Calculated properties

Calculations on an O atom (bonded to 2 In and 1 Ga; 2.75 Å from the defect) at an O vacancy (charge 0; the missing O was bonded to 3 Ga; nearest metals Ga at 1.2 Å, Ga at 1.7 Å, Ga at 3.0 Å, Zn at 3.1 Å and Ga at 3.5 Å) in a-InGaZnO (In:Ga:Zn = 1:4:1) with LAK on r2SCAN geometries (remark: such values missed their lab check; a learned potential made the glass) yield a ¹⁷O QCC (C_Q) of 5.22 MHz.
With r²SCAN, we obtain for an O atom (bonded to 1 Ga and 2 Zn; to 1 Ga and 3 Zn without the defect; 3.66 Å from the defect) at interstitial H (charge -1; as H on metal; nearest metals Zn at 1.7 Å, Zn at 1.7 Å, Zn at 2.6 Å, Ga at 2.7 Å and Zn at 2.7 Å) in amorphous Ga-Zn oxide (Ga:Zn = 1:2) (remark: such values missed their lab check; a learned potential made the glass; usually not the lowest form at this charge) a ¹⁷O QCC (C_Q) of 2.82 MHz and a quadrupole asymmetry parameter η of 0.76.
Calculations on an O atom (bonded to 2 Ga and 1 Zn; 3.03 Å from the defect) at an O vacancy with one H 2.3 Å away (charge -1; as H on metal; the missing O was bonded to 2 In and 1 Ga; the metals nearest to the vacant site are Ga at 1.4 Å, In at 1.8 Å, In at 2.2 Å, Ga at 3.3 Å and Zn at 3.5 Å) in InGaZnO₄ quenched into the amorphous state at 3 K ps⁻¹ with LAK on r2SCAN geometries (remark: such values missed their lab check; a learned potential made the glass; metals trap two of the electrons, and in HSE06 such forms are almost never as stable as charge +1) yield a ¹⁷O QCC (C_Q) of 5.06 MHz.
Calculations on an O atom (bonded to 2 In and 1 Ga; 3.84 Å from the defect) at interstitial H (charge -1; as H on metal; nearest metals In at 1.7 Å, In at 3.0 Å, Ga at 3.1 Å, Ga at 3.3 Å and Ga at 3.6 Å) in a-InGaZnO (In:Ga:Zn = 2:3:1) with LAK on r2SCAN geometries (remark: such values missed their lab check; a learned potential made the glass; usually not the lowest form at this charge) yield a ¹⁷O QCC (C_Q) of 4.52 MHz.
With LAK on r2SCAN geometries, we obtain for an O atom (bonded to 2 In and 2 Ga at 1.88 to 2.31 Å) in amorphous In-Ga oxide (In:Ga = 2:1) (defect-free, quenched sample 8) (remark: such values missed their lab check; a learned potential made the glass) a ¹⁷O QCC (C_Q) of 2.76 MHz.
Calculations on an O atom (bonded to 3 In and 1 Ga; 2.77 Å from the defect) at an O vacancy (charge 0; the missing O was bonded to 3 In and 1 Zn; nearest metals In at 1.8 Å, Zn at 2.1 Å, In at 2.3 Å, In at 2.3 Å and Ga at 3.3 Å) in amorphous In-Ga-Zn oxide (In:Ga:Zn = 2:1:1) with r²SCAN (remark: such values missed their lab check; a learned potential made the glass) yield a ¹⁷O QCC (C_Q) of -2.97 MHz and a quadrupole asymmetry parameter η of 0.73.
Calculations on an O atom (bonded to 1 In and 2 Ga at 1.81 to 2.13 Å) in a-InGaZnO (In:Ga:Zn = 1:2:1) (defect-free, quenched sample 5) with LAK on r2SCAN geometries (remark: such values missed their lab check; a learned potential made the glass) yield a ¹⁷O QCC (C_Q) of 3.94 MHz.
Calculations on an O atom (bonded to 4 Zn; 3.87 Å from the defect) at interstitial H (charge +1; as a hydroxyl; nearest metals Zn at 2.3 Å, Zn at 2.4 Å, In at 2.6 Å, In at 2.8 Å and In at 2.9 Å) in amorphous In-Zn-O with In:Zn = 1:3 with HSE06 on r2SCAN geometries (remark: such values missed their lab check; a learned potential made the glass) yield a ¹⁷O QCC (C_Q) of 3.53 MHz.